Computed values

r²SCAN gives diffusion of the pair of substitutional Cl and a vacancy on Ru sites in bulk RuAl (remark: this method missed its lab check) a migration energy barrier of 2.29 eV.

optB86b-vdW on r²SCAN geometries predicts that Li migration by the vacancy mechanism in W2C (P-31m) (on W's site, paired with a vacancy of W) (remark: not checked against measurements; activation energies built on it missed their lab check) has a migration energy along [001] of 3.07 eV, an upper limit on the migration energy for diffusion in all three dimensions of 3.12 eV and a highest transition-state energy among the impurity hops, referenced to the ground-state impurity–vacancy complex of 1.20 eV.

GGA-PBEsol predicts that diffusion of the pair of substitutional Ti and a vacancy on Cu sites in bulk θ-CuAl2 (remark: not checked against measurements; the defect's lowest form includes an antisite, and might come apart; a path might leave an antisite behind) has a migration energy barrier of 0.84 eV.

r²SCAN gives boundary diffusion of the substitutional-Cl/Rh-site-vacancy pair along the Σ3 (112) symmetric tilt boundary with [1-10] tilt axis in CsCl-type RhAl (remark: not checked against measurements; a path might leave an antisite behind) a migration barrier along [11-1] of 4.56 eV, a lowest activation energy for migration along the boundary minus that in the bulk of 0.51 eV and a migration barrier in the easiest direction minus the bulk's, plus the segregation energy of -1.15 eV.